{"formula": "CrW2CN2", "sg": "#38", "xc": "LDA", "electronic density of states near the Fermi level (within about 0.2 eV) [states/eV per atom]": 0.433}